TaYSe₃S₃ in Pm / DFT (PBE) (remark: doubtful: it includes the strain energy of another functional's geometry) / energy of mixing from YTaS6 and YTaSe6 in the Pm structure: 20.21 meV/atom